scalar-relativistic CCSD(T) run on isolated Ar⁰–Tc⁰ atom pair, vs. Ecm, classical scattering on the repulsive part of V(r), lowest state found (remark: not checked against measurements) finished: momentum-transport cross section for collisions at 100 eV = 3.99 Å², momentum-transport cross section for collisions at 300 eV = 2.43 Å², momentum-transport cross section for collisions at 1000 eV = 1.27 Å², momentum-transport cross section for collisions at 3000 eV = 0.614 Å²
DD-RSH-CAM run on tetragonal Zn2SnO4 [P4122, No. 91], Cl_i defect finished: Cl–O nearest-neighbour bond length for charge +3 = 1.54 Å, Cl–O nearest-neighbour bond length for charge +1 = 1.64 Å, Cl–Zn nearest-neighbour bond length for charge -1 = 2.24 Å
r2SCAN on HSE06 geometries run on zinc-blende SiGe, V_Ge-V_Si associate, an ordered alloy, charge -3, spin 1/2, about C1 symmetry, nucleus: Ge with 3 Si at 2.43 to 2.45 Å, 3.3 Å from the atom with the most spin (remark: sensitive to the k-mesh; rough, as it's sensitive to the k-mesh; the isotropic part lacks core polarization) finished: isotropic hyperfine coupling A_iso of the ⁷³Ge nucleus = -27.9 MHz, ⁷³Ge axial hyperfine parameter b (defined by A∥ = a + 2b) = -0.58 MHz
r2SCAN run on melt-quenched amorphous InGaZnO4 (quench rate 270 K/ps), In atom (neighbours O at 2.09, 2.12, 2.12, 2.22, 2.22 and 2.34 Å; nearest metal Ga at 3.13 Å; 4.75 Å from the defect) at an O vacancy (charge +1; the missing O was bonded to 1 In, 1 Ga and 1 Zn; nearest metals Zn at 1.7 Å, Ga at 2.1 Å, In at 2.5 Å, Ga at 3.2 Å and Ga at 3.5 Å) (remark: a learned potential made the glass; this form is never the stable one in HSE06) finished: site-projected s spin magnetisation (PAW sphere) = 0.002 electrons, p spin population ρp inside the atom's PAW sphere = 0.002 electrons, local d spin magnetization in the PAW sphere = 0.001 electrons
PBEsol run on perovskite SrTiO3 with 4 Ba for Sr in 8 formula units, one quasi-random cell, (001) film at +1% biaxial strain, space group Ama2, pseudocubic axes a ≤ b, single domain at 0 K and fixed strain (remark: the same calculation in r2SCAN+rVV10 missed its lab check; for one orientation of the dopants; the cell is polar, so this may be a frozen ferroelectric's response; omits the quantum motion that keeps real SrTiO3 non-polar) finished: minimum eigenvalue of the total (electronic + ionic) dielectric tensor = 41.0, middle eigenvalue of the static dielectric tensor = 74.9, largest principal zero-frequency dielectric constant = 317
r2SCAN run on non-crystalline In–Ga–Zn oxide with [In]:[Ga]:[Zn] = 10:1:1, In atom (bonded to 6 O; 3.27 Å from the defect) at interstitial H (charge +1; as a hydroxyl; nearest metals In at 2.6 Å, In at 2.7 Å, In at 2.7 Å, Ga at 2.9 Å and In at 3.0 Å) (remark: such values missed their lab check, which had only other elements; a learned potential made the glass) finished: ¹¹⁵In C_Q = 224 MHz, ηQ = 0.32
transition-state theory on ωB97M-V//PBE0-D3(BJ) run on gas-phase reaction W(OEt)6 + NH3 → W(NH2)(OEt)5 + EtOH (remark: not checked against measurements; the barrier from the reactants' complex may be much higher) finished: log10 of the reaction frequency per molecule (s⁻¹) in 100 Pa of co-reactant at 200 °C = -10.4, log10 of the reaction frequency per molecule (s⁻¹) in 100 Pa of co-reactant at 300 °C = -8.3, log10 of the reaction frequency per molecule (s⁻¹) in 100 Pa of co-reactant at 400 °C = -6.8
RPBE run on Cu at the coincidence interface of Rh(111) with bcc Ta(110), one solute atom per 0.75 nm², matched at 6:5 surface cells, rotated by 19.5°, Ta strained by -0.4% and -2.4% (remark: the same calculation in r2SCAN missed its lab check; an idealized interface, with no sites tried inside the Ta; the conductor would break within itself first) finished: Rice-Wang embrittlement energy per solute atom, signed negative for embrittlers and positive for cohesion enhancers, solute ending up on the Ta fracture surface = -0.36 eV
optB88-vdW//rev-vdW-DF2 run on CH3CC(a) → CH2CC(a) + H(a) on the Ru(0001) facet (remark: the same calculation in rev-vdW-DF2 missed its lab check) finished: barrier height from the adsorbed reactant to the transition state = 0.83 eV
r2SCAN+rVV10 run on Mo adatom at a close-packed step on Mo(110) with Si at alternate step-edge sites (remark: this method missed its lab check on metal adatoms; the adatom is metastable, as it's lower once it enters or rearranges the surface; the slab's magnetism may be an artefact; the added element's arrangement is assumed) finished: E_ads at the step foot (vs. free atom, negative = bound) = -5.208 eV
transition-state theory on optB88-vdW//r2SCAN+rVV10 run on methylated amorphous SiO2 (a model of SiOCH), with 2.8 Si-CH3 and 1.4 OH per nm², reaction Ru(tmm)(CO)3 → Ru(tmm)(CO)2* + CO (Ru(tmm)(CO)3 = tricarbonyl(trimethylenemethane)ruthenium) at a full inhibitor layer of (dimethylamino)dimethyl(3,3,3-trifluoropropyl)silane (bound by SiMe2(C2H4CF3)(NMe2) + H* → SiC5H10F3* + C2H7N; 0.7 per nm²), 1.45 nm² cell, gas at 10 Pa (remark: not checked against measurements; one patch of a glass that a learned potential made; the slab may have a lower form; with estimated vibrations) finished: Arrhenius activation energy of the reaction from the adsorbed state at 250 °C = 1.83 eV, log10 of the rate constant from the adsorbed state in s⁻¹ at 250 °C = -4.5, log10 of the back-reaction rate constant in s⁻¹ at 250 °C = 12.6, Ea for desorption of the gaseous product (Arrhenius, 250 °C) = 0.18 eV, log10(k_des/s⁻¹) of the gaseous product at 250 °C = 12.2, log10 of the reactive sticking coefficient at 250 °C = -16.2
r2SCAN+rVV10 run on LaF3 (0001), top La atom (originally bonded to 9 F) carrying 1 CH3COO (the surface has 1 F fewer), 1.33 nm² supercell finished: net Bader charge on the La atom = 2.39 e, combined Bader charge of the ligands = -0.77 e, outward relaxation of the La atom = 0.10 Å, smallest bond length linking the lanthanum atom to the surface = 2.41 Å, number of bonds anchoring the lanthanum atom to the surface that remain = 8
r2SCAN+rVV10 run on Si(111), with one H on each top Si atom, after replacing 0.9 H per nm² by F, 1.15 nm² cell finished: mean net atomic charge (Bader) before modification, surface Si that gains 1 added F neighbors = 0.67 e, ⟨q_Bader⟩ after modification, surface Si coordinated by 1 added F = 0.79 e, mean interatomic distance, prior to modification, along the Si–Si back bonds that stay intact, for surface Si binding 1 added F = 2.346 Å, average length of the unbroken Si–Si back bonds after surface modification, for surface Si atoms with 1 added F attached = 2.346 Å
rev-vdW-DF2 run on Cl atom transfer from adsorbed CH3Cl to the Al-terminated θ-CuAl2(001) surface, leaving CH3* (remark: not checked against measurements) finished: ΔrE for separately adsorbed species = -1.96 eV
ωB97M-V/SMD//B3LYP-D4 with no outer waters run on [Al(OH)(H2O)5]2+ (solvent: water), octahedral, spin multiplicity 1 finished: IAO charge on Al = 1.54 e, IAO group charge averaged over the water ligands = 0.22 e, IAO charge on the hydroxide ligand = -0.62 e, IAO partial charge of the most positively charged hydrogen atom = 0.454 e
PBEsol ΔSCF on r2SCAN+rVV10 geometries run on hydroxyl-covered monoclinic HfO2(-111) with OH densities of 2.3 nm⁻² (terminal) and 2.3 nm⁻² (bridging), Cl atom (in Cl3Zr; bonded to Zr) of reacted ZrCl4 (split into Cl3Zr (on Hf and O) and Cl (on Hf)), coverage 0.76 × 10¹⁴ cm⁻² (remark: not checked against measurements; other products may be lower) finished: Cl 2p3/2 binding energy minus that of Cl bonded to Zr in gaseous ZrCl4 = -2.64 eV
r2SCAN+rVV10 run on Cu(111) (clean surface), reaction RuO4 → RuO3* + O* at a full inhibitor layer of butanoic acid (bound by nPrCOOH → C4H7O2* + ½ H2; 6.1 per nm²), less one molecule per cell,, surface cell area 1.48 nm² (remark: the inhibitors move aside, over an unknown barrier) finished: atoms-in-molecules (AIM) charge of the reacting Cu atom at the transition state = 0.21 e, atoms-in-molecules (AIM) charge of the reacting Ru atom at the transition state = 1.55 e, atoms-in-molecules (AIM) charge of the reacting O atom at the transition state = -1.02 e
rev-vdW-DF2 run on free-standing 2H-MoTe2 monolayer with Ti at the Te site (remark: the same atoms are lower as another defect; such values missed their lab check) finished: acceptor ionization energy (0/-) = 1.29 eV, E_CBM - E(0/-) = -0.19 eV, charge-state transition energy E(0/-1) on the absolute vacuum scale = -3.79 eV
transition-state theory with Eckart tunneling on ωB97M-V//ωB97X-D3(BJ) run on the gas-phase silylation Rh(C2H4)2(acac) + SiH4 → Rh(C2H4)2(SiH3) + Hacac, Hacac: acetylacetone (enol), acac: acetylacetonate (remark: not checked against measurements) finished: high-pressure-limit log₁₀(reaction efficiency per collision) at 100 °C = -17.9, high-pressure-limit log₁₀(reaction efficiency per collision) at 200 °C = -14.7, high-pressure-limit log₁₀(reaction efficiency per collision) at 300 °C = -12.6, high-pressure-limit log₁₀(reaction efficiency per collision) at 400 °C = -11.1
harmonic transition-state theory on optB88-vdW//rev-vdW-DF2 run on formation of SiI2* and I* from adsorbed SiI3 on (010)-oriented ScSi with Sc/Si surface termination (Miller indices for c < a < b) (remark: the same calculation in rev-vdW-DF2 missed its lab check on barriers; the program warned about an electronic state; the saddle is mainly another motion than the bond's breaking; a reactant or product has no intact minimum; further bonds break past the saddle) finished: log10 k_fwd (s⁻¹) at 200 °C = 10.7, log10 k_fwd (s⁻¹) at 300 °C = 11.0, log10 k_fwd (s⁻¹) at 400 °C = 11.2
HSE06//r2SCAN+rVV10 run on clean GaN(10-10) surface after uptake of 2.0 F atoms/nm², reaction 1/2 F2(g) → F(surface), 0.99 nm² supercell (remark: not checked against measurements) finished: mean reaction energy between zero coverage and this coverage = -2.89 eV
PBEsol run on monoclinic P21/c ZrO2 with 12.5% cation-site Lu doping and 3.12% of O sites vacant for charge compensation, 0 GPa, Zr28Lu4O62 quasirandom supercell, single configuration (remark: not checked against measurements) finished: calculated electronic band gap (counting any defect levels) = 3.40 eV
PBEsol run on Ti-site-substituted CaTiO3 in the perovskite structure (5 Hf per 8 f.u.), single-domain crystal at 0 K modeled by one zero-stress SQS, strain held fixed, space group P1, pseudocubic lattice constants a ≤ b ≤ c (remark: the same calculation in r2SCAN+rVV10 missed its lab check; the cell is polar, so this may be a frozen ferroelectric's response; r2SCAN+rVV10 overestimates undoped CaTiO3's permittivity) finished: mean static relative permittivity = 39.7, εs along a = 40.7, static dielectric constant along b = 45.4, static permittivity εc = 33.0
rev-vdW-DF2//r2SCAN+rVV10 run on clean TiSi2(001) with the C54 structure, reaction Ru(dmbd)(CO)3 → C9H9O3Ru* + H* (by C-H scission; Ru(dmbd)(CO)3 = tricarbonyl(2,3-dimethylbutadiene)ruthenium), surface cell area 1.57 nm² (remark: r2SCAN+rVV10 missed its lab check on barriers; other bonds change too; the slab has a lower form) finished: activation energy from the adsorbed state = 1.09 eV, TS energy relative to separated reactants = -1.81 eV